C₂H₂/IrSi(011), Si-terminated, axes b < a < c was studied in detailed balance with unit sticking on rev-vdW-DF2 (remark: this method missed its lab check on binding energies), where its log10 of the desorption rate constant in s⁻¹ (200 °C) equals -5.7, its log10 of the desorption rate constant in s⁻¹ (300 °C) equals -1.7 and its log10 of the desorption rate constant in s⁻¹ (400 °C) equals 1.2. The reaction N-[C4H8O]* + HfCp2Me2 → N-Hf(C5H5)2Me* + [C4H8O]Me* (HfCp2Me2 = bis(cyclopentadienyl)dimethylhafnium) at a full inhibitor layer of butanal (bound by butanal → C4H8O*; 0.9 per nm²) on amorphous Si₃N₄, surface groups: 4.3 NH₂/nm² + 4.3 NH/nm² (1.16 nm² slab cell, gas phase at 10 Pa) was studied in transition-state theory on HSE06-D3(BJ)//r²SCAN+rVV10 (remark: not checked against measurements; a structure isn't fully relaxed; from a constrained structure, not a true saddle; its edge-sharing tetrahedra may be unusually reactive; one patch of a glass that a learned potential made; the final products' energy is unknown; the slab has a lower form; with estimated vibrations), where its log10 of the net rate per site in s⁻¹, ignoring competing reactions (150 °C) equals -48.3, its log10 of the net rate per site in s⁻¹, ignoring competing reactions (250 °C) equals -39.6 and its log10 of the net rate per site in s⁻¹, ignoring competing reactions (350 °C) equals -33.7. α-WSi₂ was studied in RPBE (remark: not checked against measurements), where its product ρλ of resistivity and mean free path (constant mean free path, along a) equals 53.7 ×10⁻¹⁶ Ω m², its product ρλ of resistivity and mean free path (constant mean free path, along c) equals 41.8 ×10⁻¹⁶ Ω m² and its product ρλ of resistivity and mean free path (constant mean free path, averaged over directions) equals 49.0 ×10⁻¹⁶ Ω m². Within optB88-vdW//rev-vdW-DF2, the dissociation step *RuO(OH) → *RuO + *OH on the (101̄1) facet of Ru (remark: this method puts whole depositions too far uphill) is found to have a reaction energy (each species adsorbed separately) of 0.18 eV. Within transition-state theory on rev-vdW-DF2//r²SCAN+rVV10, the reaction O-H* + HfCl4 → O-HfCl3* + HCl at a full inhibitor layer of butanethiol (bound by BuSH + OH* → C4H9S* + H2O; 5.7 per nm²), less one molecule per cell, on native cobalt oxide, modelled as wurtzite CoO(0001) with 5.7 bridging OH/nm² (1.40 nm² slab cell, gas phase at 10 Pa) (remark: not checked against measurements; from a constrained structure, not a true saddle; the top may be a constrained point on the way into the layer; this method nearly closes the oxide's gap; with estimated vibrations) is found to have a log10 of the net rate per site in s⁻¹, ignoring competing reactions (150 °C) of -6.4, a log10 of the net rate per site in s⁻¹, ignoring competing reactions (250 °C) of -5.3 and a log10 of the net rate per site in s⁻¹, ignoring competing reactions (350 °C) of -4.5. Within PBE0-D3(BJ)//ωB97X-D3(BJ), the gas-phase dissociative electron attachment e⁻ + MoOCl(OEt) → MoO(OEt)⁻ + Cl (remark: not checked against measurements) is found to have a thermochemical threshold energy at 0 K of 3.52 eV. Within PBEsol ΔSCF on r²SCAN+rVV10 geometries, a Hf atom (bonded to 4 Cl, and to 2 O of the surface) of intact adsorbed HfCl4 on bare, unpassivated (1̄11) surface of the monoclinic polymorph of HfO₂ (coverage 0.76 × 10¹⁴ cm⁻²) (remark: its lab check passed, but had no case like this; partly dissociated, with a bond stretched by over 18%; less sure for a transition metal in a compound) is found to have a core-level Hf 4f7/2 binding-energy shift (relative to the substrate's own line) of 0.67 eV. A Ga atom (bonded to 4 O; 3.08 Å from the defect) at an O vacancy holding one H (charge -1; as H on metal; the missing O was bonded to 1 In and 2 Ga; nearest metals Ga at 1.5 Å, In at 1.6 Å, Ga at 2.3 Å, Ga at 3.3 Å and Zn at 3.6 Å) in amorphous multicomponent oxide with In, Ga and Zn cations in a mole ratio of 1:4:1 was studied in r2SCAN (remark: not checked against measurements; a learned potential made the glass; metals trap two of the electrons, and in HSE06 such forms are almost never as stable as charge +1; without the cell's charged background, about 0.2 eV higher per unit of positive charge; with the core hole its sign may differ), where its initial-state Ga 1s binding-energy shift (relative to its element's mean in the defect-free film) equals 0.05 eV and its initial-state Ga 1s binding-energy shift (relative to the same atom without the defect) equals 0.03 eV. (3-dimethylaminopropyl)dimethylindium adsorbed on bare Cu(111) (intact molecule, surface coverage 1.14 nm^-2) was studied in r²SCAN+rVV10 (remark: this method missed its lab check; partly dissociated, with a bond stretched by over 18%; at best metastable, as a reacted form is lower in r2SCAN+rVV10), where its adsorption energy (negative if bound) equals -1.39 eV. SrCd₂ (Imma) (relaxed using the r2SCAN functional, a the shortest axis and c the longest) was studied in HSE06, where its product ρλ of resistivity and mean free path (constant mean free path, along a) equals 19.0 ×10⁻¹⁶ Ω m², its product ρλ of resistivity and mean free path (constant mean free path, along b) equals 20.9 ×10⁻¹⁶ Ω m², its product ρλ of resistivity and mean free path (constant mean free path, along c) equals 19.7 ×10⁻¹⁶ Ω m² and its product ρλ of resistivity and mean free path (constant mean free path, from the conductivity's mean over directions) equals 19.8 ×10⁻¹⁶ Ω m². Sb_Sn-Vac_O in tetragonal rutile SnO₂ (charge +1, atom: Sb with 5 O at 2.07 to 2.13 Å, part of the defect) was studied in HSE06 ΔSCF on r²SCAN geometries (remark: such values missed their lab check, which had only other elements), where its core-level Sb 3d binding-energy shift (relative to Sb on Sn's site at charge +1) equals -1.22 eV. Within ωB97X-D3(BJ), gaseous Se(NH2)(OiPr)⁺ (doublet, cation of: amido(isopropoxo)selenium) (remark: the ion is at best metastable) is found to have a Hirshfeld charge on the Se atom of 0.60 e, a Hirshfeld charge on the amido ligand of 0.22 e, a Hirshfeld charge on the isopropoxo ligand of 0.18 e, a Hirshfeld spin population on the Se atom of 0.59, a Hirshfeld spin population on the amido ligand of 0.26 and a Hirshfeld spin population on the isopropoxo ligand of 0.15.